DFT results

[HSE06+D3(BJ)] triclinic C6H22Br4N2Sn [P-1] (remark: doubtful): hole mass (harmonic mean over directions) = 2.929 m_e
[HSE06] cubic LiNbPtZn [F-43m]: lattice constant a = 6.141 Å, density = 10.33 g/cm³, mean distance to the nearest neighbour = 2.659 Å
[r2SCAN] SrAu2 [P6/mmm], on the lattice of BaAu2: density of states within about 0.2 eV of the Fermi level = 0.323 states/eV per atom, mean Fermi velocity = 8.108 10⁵ m/s, shear modulus (Hill average) = 11.72 GPa, Young's modulus (Hill average) = 31.82 GPa, elastic constant C11 = 72.52 GPa, elastic constant C12 = 58.31 GPa
[HSE06+D3(BJ)] C12H4F4Cl2O2 [P-1], at 4 GPa: calculated smallest direct gap = 2.164 eV
[r2SCAN] monoclinic Mo3VSe4Te4 [Pm], under uniaxial strain of -4.5% in the [010] direction: calculated band gap = 0.00 eV
[HSE06] tetragonal K2HfClBr5 [I4mm]: calculated smallest direct gap = 4.369 eV
[MACE-MPA-0 (machine-learned potential)] tetragonal Sr2Pt3AuGa4 [P-4m2], (001) biaxial strain, ε = +1%: energy relative to the unstrained cell = 0.660 meV/atom, mean in-plane stress, positive in tension = 0.513 GPa
[PET-MAD-S 1.6 (machine-learned potential)] rhombohedral CsTcBr6 [R-3m]: lowest optical phonon at the zone centre (negative if imaginary) = 13.11 cm⁻¹
[HSE06] tetragonal Pb2Sc2O5 [P4/mmm], with the lattice vectors of Ba2Sc2O5: mean electron effective mass = 0.29 electron masses
[r2SCAN] cubic NiO, (001) biaxial strain, ε = +0.8% (remark: not the ground state): lowest optical phonon at the zone centre (negative if imaginary) = 240.9 cm⁻¹
[rev-vdW-DF2] monoclinic Sn4Se3Te [Pm]: density = 6.090 g/cm³, mean distance to the nearest neighbour = 2.811 Å, lattice constant a = 4.564 Å, lattice constant b = 4.264 Å, lattice constant c = 11.76 Å, β of the conventional cell = 90.04 °
[HSE06] cubic Cs2ThI6 [Fm-3m]: calculated band gap = 4.03 eV
[vdW-DF-C09] orthorhombic La2Ni2Au [Cmmm], (001) biaxial strain, ε = -1.6%: density of states within about 0.2 eV of the Fermi level = 0.801 states/eV per atom
[GLLB-SC] tetragonal Mg3Cd2ZnSe6 [P-4m2]: mean electron effective mass = 0.18 electron masses
[MS0] monoclinic HgScAlSe2Te2 [C2] (remark: doubtful: it includes the strain energy of another functional's geometry): formation energy = -0.78 eV per atom
[PBEsol] orthorhombic TiAlO3 [Pnma], (001) biaxial strain, ε = +4.5%: net magnetic moment = 0.20 μB per atom
[r2SCAN] cubic Laves phase Au2Pb, (001) biaxial strain, ε = -0.5%: energy relative to the unstrained cell = 0.411 meV/atom, mean in-plane stress, positive in tension = -0.600 GPa
[r2SCAN+D4] cubic LuF3 [Pm-3m], under uniaxial strain of +1.2% in the [001] direction: energy relative to the unstrained cell = 1.456 meV/atom, uniaxial stress, positive in tension = 2.680 GPa
[r2SCAN] monoclinic CdPb2SnS4 [C2/m]: formation energy = -0.62 eV per atom
[r2SCAN] Pb3Zn3S2Se4 [Cm]: mean electron effective mass = 0.47 electron masses
[r2SCAN] tetragonal Sc3Ga2N5 [I-4m2], with the lattice vectors of In3Ga2N5: elastic constant C33 = 199.1 GPa, elastic constant C44 = 71.37 GPa, Poisson's ratio (Hill average) = 0.307, longitudinal speed of sound in a polycrystal = 7.213 km/s, transverse speed of sound in a polycrystal = 3.804 km/s, elastic Debye temperature = 527.3 K
[PET-OMat-S (machine-learned potential)] rhombohedral NiAg3Al3 [R3m] (remark: without LO-TO splitting): highest zone-center phonon frequency = 313 cm⁻¹
[HSE06] hexagonal LiS [P6_3/mmc], (0001) biaxial strain, ε = +3%: strain normal to the (0001) plane = -0.291 %
[r2SCAN] orthorhombic MnFe3Pd3Ni [Pmm2], +2.4% biaxial strain in (001), no Poisson relaxation: spin polarisation near the Fermi level = -58.07 %, largest spin moment on one atom = 3.958 μB, energy relative to the unstrained cell = 17.88 meV/atom, mean in-plane stress, positive in tension = 8.286 GPa